First-principles data

Task: estimate the r²SCAN+rVV10//rev-vdW-DF2 result for O(ads) on Mo(110) predosed with N to 7.1 atoms per nm² (supercell area of 1.12 nm²) (remark: the same calculation in rev-vdW-DF2 missed its lab check on clean surfaces; the layer rearranges into a higher form than its reference, and a lower one may exist).
Answer: E_f (vs. H2O(g), H2(g)) -1.37 eV and change in adsorption energy relative to the clean surface (positive = weaker binding) 0.55 eV

Task: estimate the RPBE//rev-vdW-DF2 result for incoming H atom adsorbed on Rh(111) with 4.0 CO per nm² already on the surface (supercell area of 1.01 nm²) (remark: the same calculation in rev-vdW-DF2 missed its lab check on clean surfaces).
Answer: ΔEf (vs. H2(g)) -0.33 eV and change in adsorption energy relative to the clean surface (positive = weaker binding) 0.04 eV